DFT results

r2SCAN+rVV10 predicts that BaSnP in P4/nmm has an Im ε_inter at ħω = 3 eV of 5.8 and an Im ε_inter at ħω = 5 eV of 7.6. r2SCAN meta-GGA gives orthorhombic Mo4P3 in No. 62 an Im ε_inter at ħω = 0.5 eV of 74, an Im ε_inter at ħω = 0.75 eV of 54, an Im ε_inter at ħω = 1 eV of 42, an Im ε_inter at ħω = 1.25 eV of 37, an Im ε_inter at ħω = 1.5 eV of 31 and an Im ε_inter at ħω = 2 eV of 24. r2SCAN meta-GGA predicts that orthorhombic CuGa2Ru in No. 67 has an Im ε_inter at ħω = 0.5 eV of 30, an Im ε_inter at ħω = 0.75 eV of 41, an Im ε_inter at ħω = 1 eV of 32, an Im ε_inter at ħω = 1.25 eV of 14, an Im ε_inter at ħω = 1.5 eV of 12 and an Im ε_inter at ħω = 2 eV of 15. r2SCAN meta-GGA gives rhombohedral Cu6Sr2Zn3 in No. 167 an Im ε_inter at ħω = 3 eV of 7.3 and an Im ε_inter at ħω = 5 eV of 3.8. r2SCAN meta-GGA gives Ba2SrCaCu in P4/mmm an Im ε_inter at ħω = 0.5 eV of 50, an Im ε_inter at ħω = 0.75 eV of 31, an Im ε_inter at ħω = 1 eV of 30, an Im ε_inter at ħω = 1.25 eV of 22, an Im ε_inter at ħω = 1.5 eV of 15 and an Im ε_inter at ħω = 2 eV of 5.6. r2SCAN meta-GGA predicts that tetragonal Al2CoPt in No. 123 has an Im ε_inter at ħω = 3 eV of 12 and an Im ε_inter at ħω = 5 eV of 7.2. r2SCAN meta-GGA predicts that orthorhombic AgO3Pd in No. 65 has an Im ε_inter at ħω = 0.5 eV of 7.0, an Im ε_inter at ħω = 0.75 eV of 9.5, an Im ε_inter at ħω = 1 eV of 8.0, an Im ε_inter at ħω = 1.25 eV of 12, an Im ε_inter at ħω = 1.5 eV of 16 and an Im ε_inter at ħω = 2 eV of 11. r2SCAN meta-GGA gives NaZn4Sb3 in P63/mmc an Im ε_inter at ħω = 3 eV of 22 and an Im ε_inter at ħω = 5 eV of 8.3.